Simulation summary

We ran hybrid DFT (HSE06) on MoTiS3Te in P3m1 and found that its total magnetic moment per atom is 0.01 Bohr magnetons per atom.

We ran DFT (PBEsol) on BSi2P in I-42d (+2.4% uniaxial strain along [100]) and found that its average volume per atom is 15.3 Å³ per atom.

When the Hf-Nb-In compound Hf2NbIn in Cmmm is calculated with vdW-DF-C09, the computed energy gap is 0.00 eV.

When the silver bismuth selenide Ag3BiSe4 in C2/m is calculated with DFT (PBEsol), the unit-cell parameter a is 10.95 Å, the unit cell dimension b is 7.879 Å, the lattice parameter c is 4.119 Å, the ρ is 7.932 g/cm3, the average nearest-neighbour interatomic distance is 2.659 Å and the lattice angle β of the conventional cell is 90.49 deg.

We ran r2SCAN+SOC on the W-Nb-Mo compound WNb2Mo5 in I4/mmm and found that its computed energy gap is 0.00 eV.

We ran SCAN+rVV10 on the lithium thallium sulfide LiTlS in P3m1 and found that its ΔE_f is -0.89 eV/atom.

We ran hybrid DFT (HSE06) on Zn2HgSeTe2 in Imm2 (+1% uniaxial strain along [010]) and found that its unit-cell parameter a is 4.330 Å, its unit cell dimension b is 4.398 Å, its lattice parameter c is 18.36 Å, its ρ is 6.321 g/cm3, its average nearest-neighbour interatomic distance is 2.620 Å and its d_min(Hg–first shell) is 2.692 Å.

We ran MACE-MPA-0 (machine-learned potential) on tetragonal BaPbO3 in I4/mcm (+2% biaxial strain in the (100) plane, other dimensions held) and found that its wavenumber of the lowest-lying optical phonon at the Brillouin zone centre (negative if imaginary) is -41.74 cm⁻¹.